Calculated properties

r2SCAN+rVV10 gives Nb2Sb2S7 (Imm2) a niobium 4d occupation number per atom of 3.9, an antimony 5s occupation number per atom of 1.8, a centre of gravity of the occupied Sb 5s states with respect to the top of the valence band of -9.11 eV, an antimony 5p occupation number per atom of 2.5, a sulfur 3p occupation number per atom of 4.4 and a centre of gravity of the occupied S 3p states with respect to the top of the valence band of -3.62 eV.
DFT-r2SCAN predicts that ZnGa8Al2 (C2/m) has a L* (CIELAB colour) of 95, an a* value of 0.00, a color parameter b* of 0.00 and a C* value in CIELAB color space of 0.00.
DFT-r2SCAN predicts that Ti6IrAu (Pm-3) has a ⟨q_Bader⟩(Ti) of 0.92 e, a ⟨q_Bader⟩(Ir) of -2.98 e and a ⟨q_Bader⟩(Au) of -2.52 e.
r2SCAN + SOC gives gamma-GeTe (Pnma) a valence-band spin splitting of 0.00 meV, a valence-band spin-splitting coefficient α of 0.00 eV Å, a spin splitting of the conduction band of 0.00 meV and a coefficient α of the linear-in-k spin splitting in the conduction band of 0.00 eV Å.
DFT-r2SCAN predicts that Ti9Ga2Al (P4/mmm) has a ħω_p of 2.73 eV, a Fermi-surface rms average of vF of 2.30 ×10⁵ m/s, an interconnect figure of merit ρλ of 16.1 ×10⁻¹⁶ Ω m², a lowest Drude plasma frequency of 2.68 eV, a highest plasma frequency ωp in any direction of 2.83 eV and a ρλ product along the best axis of 15.5 ×10⁻¹⁶ Ω m².
DFT-r2SCAN gives NbPd9Au2 (P4/mmm) an average atomic basin volume of niobium from Bader analysis of 12.4 Å^3, an average atomic basin volume of palladium from Bader analysis of 15.4 Å^3 and an average atomic basin volume of gold from Bader analysis of 17.5 Å^3.
DFT-r2SCAN predicts that 193Ir Mössbauer spectroscopy of SrIr4Si3 (P4/mmm) has an iridium isomer shift referenced to metallic iridium of -0.23 mm/s.
DFT-r2SCAN gives LaNiRhSi2 (P4/nmm) a shear elastic modulus of 83.7 GPa, an E of 209 GPa, a Poisson's ratio σ of 0.25, a ρ of 7.10 g cm⁻³, a bulk modulus of elasticity of 138 GPa and a universal anisotropy of 0.22.
DFT-r2SCAN predicts that Lu2CH2 (P-3m1) has a ħω_p of 1.90 eV, a Fermi-surface rms average of vF of 4.63 ×10⁵ m/s, an interconnect figure of merit ρλ of 69.0 ×10⁻¹⁶ Ω m², a lowest Drude plasma frequency of 1.77 eV, a highest plasma frequency ωp in any direction of 2.14 eV and a ρλ product along the best axis of 54.3 ×10⁻¹⁶ Ω m².
DFT-r2SCAN gives Zr2RuZn3 (R-3m) an average volume per atom of 16.3 Å3/atom.
DFT-HSE06 gives BiFeF6 (R-3) a theoretical minimum direct band gap of 4.24 eV and a theoretical Eg^SOC of 4.11 eV.
DFT-HSE06 predicts that Ra2H2Po (I4/mmm) has a theoretical band gap of 2.23 eV.
DFT-r2SCAN gives calcium fluoroberyllate (I41/amd) an electron effective mass for density of states calculations of 0.60 mₑ, a Nc at 300 K of 1.2e+19 cm^-3, an energy distance from the lowest conduction band to the next of 1.02 eV, a hole mass of 6.5 mₑ, a density-of-states mass md* for holes of 8.3 mₑ and a Nv at 300 K of 6e+20 cm^-3.
DFT-r2SCAN predicts that Bi2MgO5 (Pbca) has a hole effective mass along a of 5.6 mₑ, a c-axis hole mass mh,c of 6.2 mₑ and a hole effective mass along the b axis of 11 mₑ.
DFT-r2SCAN gives CaMgRh (Imma) a real part of the dielectric constant at a wavelength of 633 nm of -3.9 and an Im(ε) at 633 nm of 14.
DFT-r2SCAN gives K3NbO(PO4)2 (P21/c) a potassium 3p occupation number per atom of 6.0, a centre of gravity of the occupied K 3p states with respect to the top of the valence band of -11.21 eV, a niobium 4d occupation number per atom of 2.6, a centre of gravity of the occupied Nb 4d states with respect to the top of the valence band of -3.93 eV, a phosphorus 3p occupation number per atom of 1.1 and a centre of gravity of the occupied P 3p states with respect to the top of the valence band of -4.68 eV.